Computed values

At the ωB97M-V/SMD//B3LYP-D4 level, the reaction of H3PO4 with Ti(OH)3(OHf(OH)3) in aqueous solution to form P(O)(OH)2(OHf(OH)3) and Ti(OH)4 (1 mol dm⁻³ in pure water, undissociated forms, no explicit solvent) (remark: checked against only a few measurements) shows a Gibbs free energy of reaction at 25 °C of -11.7 kJ/mol and an electronic energy difference ΔE_el (products minus reactants) of -6.9 kJ/mol. According to HSE06-D3(BJ)//r²SCAN+rVV10, the reaction GaCH3(g) → GaCH3* (adsorption of a growth species) on clean Si(001)-2×1, with its top layer of As (2.36 nm² cell) (remark: a bond of the slab itself opens; its k-points omit Γ, so the gap may be too wide) has a computed gap of the thin slab with its surface states (before adsorption) of 2.22 eV, a highest occupied level of the slab (before adsorption, relative to vacuum) of -6.08 eV, a lowest unoccupied level of the slab (before adsorption, relative to vacuum) of -3.86 eV, a computed gap of the thin slab with its surface states (with the molecule adsorbed) of 2.20 eV, a highest occupied level of the slab (with the molecule adsorbed, relative to vacuum) of -5.91 eV and a lowest unoccupied level of the slab (with the molecule adsorbed, relative to vacuum) of -3.71 eV. According to rev-vdW-DF2, the reaction Al(CH3CH(CH2)CH3)2(Me-amd)* → Al(CH3CH(CH2)CH3)(Me-amd)* + CH3CH(CH2)CH3* on Al/Ir-terminated IrAl(110) (Me-amd: N,N'-dimethylacetamidinate) (remark: this method missed its lab check) has an E_a from the adsorbed reactant of 0.25 eV and an apparent activation barrier, referenced to the gas-phase reactant of -2.08 eV. According to PBE0-D3(BJ)/SMD//B3LYP-D4, the aqueous cleavage of the Sb-O bond of Sb(OH)2-OSb(OH)2 (a cluster model of the native oxide of a III-V compound of Sb) by F⁻ (3 additional explicit H₂O, etchant at 1 mol L⁻¹, associative reaction path) (remark: this method missed its lab check) has an activation free energy at 25 °C (largest rise from the reactants or any earlier minimum) of 55.6 kJ/mol and a log10(k_Eyring/s⁻¹) per bond at 25 °C with 1 mol/L etchant of 3.1. At the DD-RSH-CAM level, Ta_{Ga} in β-Ga2O3 [C2/m, no. 12] (4i lattice site, nearest-neighbour shell of 6 O atoms, mean separation 2.00 Å) (remark: a lower state may be missing) shows a ZPL energy for hole capture by the +1 charge state of 4.82 eV, a Franck-Condon shift d_FC for capture of a hole by a center of charge +1 of 1.15 eV, an average phonon energy for hole capture in charge state +1 of 77 meV, a Huang–Rhys factor (lower bound) for hole capture in the +1 charge state of 14.9, a classical activation energy for non-radiative capture of a hole by the defect with charge +1 of 2.92 eV and a peak emission energy E_em for hole capture at charge +1 (if radiative) of 3.66 eV. According to r²SCAN+rVV10, Y,Sc-codoped polar orthorhombic (Pca2_1) HfO2 with Y on 3.12% and Sc on 3.12% of the cation sites and compensating vacancies on 1.56% of the O sites (unstressed, one Hf30YScO63 SQS, +P to −P along the lowest unconstrained path located, 32 f.u. switched) (remark: not checked against measurements) has an energy barrier for polarization reversal of 51.2 meV per formula unit. At the transition-state theory on optB88-vdW//r²SCAN+rVV10 level, HfCl4 adsorbed on a full inhibitor layer of (dimethylamino)trimethylsilane (bound by SiMe3(NMe2) + H* → SiC3H9* + C2H7N; 2.7 per nm²), less one molecule per cell, on amorphous MoO3 with 4.1 OH per nm² (a model of molybdenum's native oxide) (1.46 nm² cell) (remark: not checked against measurements; one patch of a glass that a learned potential made; with estimated vibrations) shows an Arrhenius activation energy E_a,des for desorption of the intact molecule, T = 250 °C of 1.22 eV, a log10 of the first-order rate constant for molecular desorption in s⁻¹ at 150 °C of 2.4, a log10 of the first-order rate constant for molecular desorption in s⁻¹ at 250 °C of 5.2 and a log10 of the first-order rate constant for molecular desorption in s⁻¹ at 350 °C of 7.1. According to harmonic transition-state theory on optB88-vdW//rev-vdW-DF2, the dissociation of adsorbed NH3 into adsorbed NH2 and H on Mo(110) with 1.7 preadsorbed Cp ligands per nm² (surface cell area 1.75 nm²) (remark: the same calculation in rev-vdW-DF2 missed its lab check on clean surfaces' barriers) has a log10(k_f/s⁻¹) at 200 °C of 5.3, a log10(k_f/s⁻¹) at 300 °C of 6.5, a log10(k_f/s⁻¹) at 400 °C of 7.3 and a log10 of the reverse rate constant in s⁻¹ at 300 °C, per site at unit coverages of -1.5. According to ωB97M-V/SMD//B3LYP-D4, the fourth intermediate in the aqueous cleavage of the Si-N bond of Si(NH2)2F-NHSiH3 (a cluster model of silicon nitride) by H2SO4 (3 further explicit waters, etchant at 1 mol/L, its parts already together, associative path; at this point: adduct) has a Wiberg bond order between the central Si and the leaving N of 0.68, an IAO net charge q(Si) of the central atom of 1.79 e and an IAO charge on the leaving N of -1.19 e. According to transition-state theory on rev-vdW-DF2//r²SCAN+rVV10, the reaction MoCl5 → MoCl4* + Cl* at a full inhibitor layer of pyridine (bound by pyridine → C5H4N* + ½ H2; 4.7 per nm²) on clean copper (111) surface (10 Pa gas pressure, 1.48 nm² cell) (remark: not checked against measurements; a product has no bond to the surface, and might desorb; each molecule is taken to wait as the bound ion; from a constrained structure, not a true saddle; the adsorbed precursor is ionized, so this holds only at about one per cell; the inhibitors move aside, over an unknown barrier; the product can fall back, so it assumes a further step that takes 1 s; the top may be a constrained point on the way into the layer; with estimated vibrations) has a log10 of the net rate per site in s⁻¹ at 250 °C, ignoring competing reactions of -8.6, a log10 of the net rate per site in s⁻¹ at 400 °C, ignoring competing reactions of -6.8 and a log10 of the net rate per site in s⁻¹ at 550 °C, ignoring competing reactions of -6.8. At the B2GP-PLYP-D3(BJ)//ωB97X-D3(BJ) level, dissociative electron ionisation of an isolated FeCl2(CO)4 molecule into FeCl(CO)4⁺, atomic chlorine and 2 outgoing electrons (remark: not checked against measurements; a ground state's spin is unsure) shows a thermochemical threshold at 0 K of 10.63 eV. At the PBEsol on HSE06 geometries level, V_{N} in sinoite (N2OSi2) (charge -2, spin 1/2, about C1 symmetry, nucleus: N with 3 Si at 1.68 to 1.88 Å, 1.88 Å from the atom with the most spin) shows an a_iso(¹⁴N) of 37.9 MHz, an axial part b of the ¹⁴N hyperfine interaction (A∥ = a_iso + 2b) of 1.65 MHz, a ¹⁴N nuclear quadrupole coupling constant of -1.81 MHz and a local spin population from Voronoi analysis of 0.050 electrons.